Calculations on Mg2Zn5O7 [R3m] with r2SCAN meta-GGA yield a calculated lowest direct band-gap energy E_dir of 1.470 eV.